crystal	space group	system	theory	lowest ω_opt(Γ) (< 0 if imaginary) [1/cm]
Na2CaHfTe4	P2/m, No. 10	biaxially strained by -0.8% in the (001) plane	DFT (r2SCAN)	49.14